Simulation summary

| formula | symmetry | functional | density [g/cm³] | energy above competing phases [meV/atom] | cohesive energy [eV/atom] |
|---|---|---|---|---|---|
| Ba2 Mo1 O6 Zn1 | Fm-3m | r2SCAN+rVV10 | 6.70 | -22 | 5.59 |